When Zn$_2$N [#58] is calculated with hybrid DFT (HSE06), the formation energy from the elements is 0.38 eV atom⁻¹.
We ran hybrid DFT (HSE06) on ordered BaPdTe$_{0.75}$Se$_{0.25}$ [#44] and found that its formation energy from the elements is -1.47 eV atom⁻¹.
We ran vdW-DF3-opt2 on Al$_4$NAs$_2$Sb [#82] and found that its formation energy from the elements is -0.49 eV atom⁻¹.
When Rb$_5$TlC$_2$O$_6$F$_2$ [#6] is calculated with DFT (LDA) (remark: doubtful: it includes the strain energy of another functional's geometry), the formation energy from the elements is -2.08 eV atom⁻¹.
We ran r2SCAN-L on Hf2PdIn [P4/mmm] and found that its formation energy from the elements is -0.34 eV atom⁻¹.
We ran hybrid DFT (HSE06) on ordered Cs$_{0.5}$Rb$_{0.5}$BrF [#107] and found that its formation energy from the elements is -1.87 eV atom⁻¹.
When Mg$_2$Rh$_3$In [#65] is calculated with RPA@r2SCAN (remark: doubtful: it includes the strain energy of another functional's geometry), the formation energy from the elements is -0.53 eV atom⁻¹.
When SrMgCu$_2$Zn$_2$ [#164] is calculated with hybrid DFT (HSE06), the formation energy from the elements is -0.16 eV atom⁻¹.
When GeSi$_5$C$_6$ [#157] is calculated with DFT-PBEsol, the formation energy from the elements is -0.16 eV atom⁻¹.
When Cu3Ga3S3Te2Se [P31m] is calculated with DFT (r2SCAN) (remark: doubtful: it includes the strain energy of another functional's geometry), the formation energy from the elements is -0.30 eV atom⁻¹.
We ran SevenNet-0 (machine-learned potential) on Ga4AlAsSb4 [R3m] and found that its formation energy from the elements is -0.18 eV atom⁻¹.
When thallous hexafluorophosphate (TlPF$_6$) [#166] is calculated with hybrid DFT (HSE06), the formation energy from the elements is -2.65 eV atom⁻¹.
We ran optB86b-vdW on Ga$_4$AlP$_2$Bi$_3$ [#160] (remark: doubtful: it includes the strain energy of another functional's geometry) and found that its formation energy from the elements is -0.05 eV atom⁻¹.
We ran PET-OMat-S (machine-learned potential) on NbCu$_2$Zn$_3$ [#123] and found that its formation energy from the elements is -0.10 eV atom⁻¹.
When CuCdAlS3 [Cm] is calculated with hybrid DFT (HSE06) (remark: doubtful: it includes the strain energy of another functional's geometry), the formation energy from the elements is -0.87 eV atom⁻¹.
When CaBeZn$_2$O$_4$ [#121] is calculated with r2SCAN+rVV10 (remark: doubtful: it relaxed to a cell whose proportions differ from the given one's by over 8%), the formation energy from the elements is -2.32 eV atom⁻¹.
We ran SCAN on WSe$_4$ [#124] (remark: doubtful: it includes the strain energy of another functional's geometry) and found that its formation energy from the elements is -0.11 eV atom⁻¹.
When La$_2$YRh$_3$C$_6$ [#5] is calculated with DFT (r2SCAN), the formation energy from the elements is -0.48 eV atom⁻¹.
When ordered LiInTe$_{0.5}$Se$_{1.5}$ [#5] is calculated with DFT (LDA) (remark: doubtful: it includes the strain energy of another functional's geometry), the formation energy from the elements is -0.77 eV atom⁻¹.
When Tl$_3$NbS$_4$ [#217] is calculated with r2SCAN+rVV10, the formation energy from the elements is -0.83 eV atom⁻¹.
We ran SevenNet-0 (machine-learned potential) on Ba3As5PN8O6 [P1] and found that its formation energy from the elements is -0.96 eV atom⁻¹.
We ran DFT-PBEsol on La4Ga2Si3Ge3 [C2] and found that its formation energy from the elements is -0.75 eV atom⁻¹.
When Ir$_3$Te$_8$ [#148] is calculated with PET-OMAD-S (machine-learned potential), the formation energy from the elements is -0.24 eV atom⁻¹.
When HfZr$_2$Ir$_6$Pt$_3$ [#12] is calculated with SCAN+rVV10, the formation energy from the elements is -1.01 eV atom⁻¹.